Crystal & System & Theory & Remark & Result \\
\hline
the aqueous oxidation of the Si-Si bond of SiF-Si at a corner of a ten-atom cage cut from silicon and capped with H, as on a (111) face (a cluster model of silicon) by HO2⁻ & 3 further explicit waters, etchant at 1 mol/L, multistep oxidation & ωB97M-V/C-PCM//B3LYP-D4 & this method missed its lab check & Gibbs energy barrier at 25 °C (largest rise from the reactants or any minimum reached first, even off the path) 56.2 kJ/mol; log10 of the Eyring rate per bond in s⁻¹ (25 °C, 1 mol/L of etchant) 2.9 \\
aqueous cleavage of the Si-O bond of Si(GeH$_3$)$_3$-OH (a cluster model of SiGe) by OH⁻ & extra explicit waters: 3, etchant: 1 M, mechanism: associative & ωB97M-V/C-PCM//B3LYP-D4 & this method missed its lab check & Gibbs energy barrier at 25 °C (largest rise from the reactants or any minimum reached first) 50.9 kJ/mol; log10 of the Eyring rate per bond in s⁻¹ (25 °C, 1 mol/L of etchant) 3.9 \\
H$_3$PO$_4$ attack on a TaO(OH)$_2$-OTaO(OH)$_2$ cluster representing Ta$_2$O$_5$ with Ta–O bond rupture in aqueous medium & explicit solvation by 4 further H2O, 1 mol dm⁻³ etchant, mechanism in which the metal first coordinates the new ligand & ωB97M-V/SMD//B3LYP-D4 & this method missed its lab check; the metal has fewer neighbors than in many solids, so may react far more easily than its film; the metal may hold too few waters; ωB97M-V's barriers on metals are below measured ones; forms with a further bridge, which can be much lower, were left out & Gibbs energy barrier at 25 °C (largest rise from the reactants or any minimum reached first) 63.1 kJ/mol; log10 of the Eyring rate per bond in s⁻¹ (25 °C, 1 mol/L of etchant) 1.7 \\
aqueous peracetic acid oxidation of Si–H in Si(SiH$_3$)(OH)$_2$-H with HF present, a cluster model of Si & 3 additional explicit waters, 1 M preassociated etchant, alternative (not the lowest) path, one-step oxidation & ωB97M-V/SMD//B3LYP-D4 & this method missed its lab check; probably too high, as this functional overestimates saddles with a long O-O bond & Gibbs energy barrier at 25 °C (largest rise from the reactants or any minimum reached first) 129.3 kJ/mol \\
Si–Sn bond oxidation by peracetic acid in water (SiH$_3$–SnH$_3$ cluster model of SiGeSn) & 3 further explicit waters, etchant at 1 mol/L, a second alternative to the lowest path found, multistep oxidation & ωB97M-V/SMD//B3LYP-D4 & this method missed its lab check; rough, as a constrained structure stands in for a saddle & Gibbs energy barrier at 25 °C (largest rise from the reactants or any minimum reached first) 111.6 kJ/mol \\
H$_3$PO$_4$ attack on a Si(OH)$_2$F-OSiH$_3$ cluster representing SiO$_2$ with Si–O bond rupture in aqueous medium & extra explicit waters: 6, etchant: 1 M, mechanism: associative & r2SCAN-D4/SMD//B3LYP-D4 & this method missed its lab check & Gibbs energy barrier at 25 °C (largest rise from the reactants or any minimum reached first) 55.9 kJ/mol; log10 of the Eyring rate per bond in s⁻¹ (25 °C, 1 mol/L of etchant) 3.0 \\
NH$_3$-promoted aqueous-phase hydrolysis of the Ge-Si linkage in the GeH(SiH$_3$)$_2$-SiH$_3$ cluster representing SiGe & extra explicit waters: 3, etchant: 1 M, mechanism: direct (no adduct), path: alternative to the lowest found & PBE0-D3(BJ)/SMD//B3LYP-D4 & this method missed its lab check; ωB97M-V's barriers for Ge and SiGe are far above those from measured etch rates & Gibbs energy barrier at 25 °C (largest rise from the reactants or any minimum reached first) 174.0 kJ/mol \\
Zr-O bond scission by aqueous HF$_2$⁻ in ZrF$_3$-OSi(OH)$_3$ (a model cluster for Zr silicate) & 3 additional explicit water molecules, 1 M etchant, alternative to the lowest pathway found, incoming group binds to the metal first & r2SCAN-D4/SMD//B3LYP-D4 & this method missed its lab check; the metal has fewer neighbors than in many solids, so may react far more easily than its film; the metal may hold too few waters; ωB97M-V's barriers on metals are below measured ones; forms with a further bridge, which can be much lower, were left out & Gibbs energy barrier at 25 °C (largest rise from the reactants or any minimum reached first) 33.2 kJ/mol \\
aqueous cleavage of the Si-O bond of Si-OH at a bridgehead of the cage Si(OSiH2O)3SiH (a cluster model of SiO2) by OH⁻ & extra explicit waters: 3, etchant: 1 M, mechanism: associative & r2SCAN-D4/SMD//B3LYP-D4 & this method missed its lab check & Gibbs energy barrier at 25 °C (largest rise from the reactants or any minimum reached first) 65.7 kJ/mol; log10 of the Eyring rate per bond in s⁻¹ (25 °C, 1 mol/L of etchant) 1.3 \\
aqueous-phase Si–O bond scission by HF + H$_3$O⁺ in the SiGe model cluster SiH(GeH$_3$)$_2$-OH & 3 additional explicit water molecules, 1 M preassociated etchant, direct pathway without an adduct, not the lowest pathway found & LC-ωPBE-D3(BJ)/SMD//B3LYP-D4 & this method missed its lab check & Gibbs energy barrier at 25 °C (largest rise from the reactants or any minimum reached first) 44.9 kJ/mol \\
HF$_2$⁻-driven scission of the Hf–O bond of Hf(OH)$_3$–OY(OH)$_2$(H$_2$O), a cluster model of doped or mixed HfO$_2$, in aqueous solution & explicit solvation by 3 further H2O, 1 mol dm⁻³ etchant, mechanism in which the metal first coordinates the new ligand & PBE0-D3(BJ)/SMD//B3LYP-D4 & this method missed its lab check; the metal has fewer neighbors than in many solids, so may react far more easily than its film; the metal may hold too few waters; ωB97M-V's barriers on metals are below measured ones; forms with a further bridge, which can be much lower, were left out & Gibbs energy barrier at 25 °C (largest rise from the reactants or any minimum reached first) 72.2 kJ/mol; log10 of the Eyring rate per bond in s⁻¹ (25 °C, 1 mol/L of etchant) 0.1 \\
splitting of the Ti–N bond of TiF$_3$-NH$_2$ (a molecular model of the oxidised surface of titanium nitride) on reaction with H$_3$PO$_4$ in water & 3 additional explicit water molecules, 1 M etchant, alternative to the lowest pathway found, incoming group binds to the metal first & PBE0-D3(BJ)/SMD//B3LYP-D4 & this method missed its lab check; the metal has fewer neighbors than in many solids, so may react far more easily than its film; the metal may hold too few waters; ωB97M-V's barriers on metals are below measured ones & Gibbs energy barrier at 25 °C (largest rise from the reactants or any minimum reached first) 46.0 kJ/mol \\